Computed values

According to LC-ωPBE-D3(BJ)/SMD//B3LYP-D4 with no outer waters and a literature proton hydration energy, the aqueous half-reaction [Co(OH)4(H2O)2]⁻ + e⁻ ⇌ [Co(OH)4]²⁻ + 2 H2O (remark: the same calculation in ωB97M-V/SMD missed its lab check; the method's mean absolute error on like measurements is 0.44 V) has a standard electrode potential vs SHE of 0.77 V.

According to r2SCAN-D4/SMD//B3LYP-D4 with 12 explicit outer waters, the aqueous half-reaction [SnCl3(OH)2(H2O)]⁻ + 2 H⁺ + 2 e⁻ ⇌ [SnCl3]⁻ + 3 H2O (remark: the method's mean absolute error on like measurements is 0.30 V) has a standard electrode potential vs SHE of 0.15 V.

At the ωB97M-V/SMD//B3LYP-D4 with no outer waters level, the aqueous half-reaction [MoOF(OH)3]⁻ + H2O + H⁺ + e⁻ ⇌ [MoF(OH)4(H2O)]⁻ (remark: this method missed its lab check; the method's mean absolute error on like measurements is 0.49 V) shows a standard electrode potential vs SHE of -0.64 V.

At the PBE0-D3(BJ)/SMD//B3LYP-D4 with 12 explicit outer waters level, the aqueous half-reaction [CeCl(H2O)7]³⁺ + e⁻ ⇌ [CeCl(H2O)7]²⁺ (remark: the method's mean absolute error on like measurements is 0.19 V) shows a standard electrode potential vs SHE of 2.03 V.